InAlPAs (#6), ε_[010] = +3%, uniaxial / r2SCAN / V/N: 24.5 Å^3/atom
TaNbV3Mn (#160) / MACE-MPA-0 (machine-learned potential) / V/N: 14.8 Å^3/atom
ZrSi3O8 (#8) / SevenNet-l3i5 (machine-learned potential) / V/N: 10.7 Å^3/atom
In3Cu5O4 (#12) / PBEsol / V/N: 16.0 Å^3/atom